Task: estimate the DFT (PBEsol) result for SnAsSe2 (P2_1/m).
Answer: volume 24.4 Å³/atom